Computed values

Q: What does transition-state theory on r2SCAN+rVV10 give for the reaction O-H* + SiH3(NSi2H6) → O-SiH2(NSi2H6)* + H2 on methylated a-SiO2 (SiOCH model) with 2.8 Si-CH3 and 1.4 OH per nm² (1.45 nm² cell, gas at 10 Pa) (remark: this method missed its lab check on sticking probabilities; one patch of a glass that a learned potential made; the slab may have a lower form; with estimated vibrations)?
A: The log₁₀ of the Arrhenius prefactor for the surface reaction starting from the adsorbed state, in s⁻¹, at 250 °C is 11.3 and the common logarithm of the forward reaction rate coefficient (per second, from the adsorbed state) at 250 °C is -0.7.

Q: What does transition-state theory on r2SCAN+rVV10 give for the reaction RuO4 → RuO4* (between the inhibitors) at a full inhibitor layer of hexafluoroacetylacetone (enol) (bound by Hhfac → C5HO2F6* + ½ H2; 2.5 per nm²) on clean Ru(0001) (1.57 nm² cell, gas at 10 Pa) (remark: not checked against measurements; from a constrained structure, not a true saddle; the top may be a constrained point on the way into the layer; with estimated vibrations)?
A: The log₁₀ of the Arrhenius prefactor for the surface reaction starting from the adsorbed state, in s⁻¹, at 250 °C is 12.1 and the common logarithm of the forward reaction rate coefficient (per second, from the adsorbed state) at 250 °C is 6.0.

Task: estimate the transition-state theory on r2SCAN+rVV10 result for the reaction [C4H12NSi]* + Mo(NMe2)4 → NMe2* + [C4H12NSi]Mo(NMe2)3* (Mo(NMe2)4 = tetrakis(dimethylamido)molybdenum) at a full inhibitor layer of bis(dimethylamino)dimethylsilane (bound by SiMe2(NMe2)2 → SiC4H12N* + C2H6N*; 1.3 per nm²) on clean W(110) (1.48 nm² cell, gas at 10 Pa) (remark: not checked against measurements; from a constrained structure, not a true saddle; with estimated vibrations).
Answer: log₁₀ of the Arrhenius prefactor for the surface reaction starting from the adsorbed state, in s⁻¹, at 250 °C 8.6 and common logarithm of the forward reaction rate coefficient (per second, from the adsorbed state) at 250 °C -27.1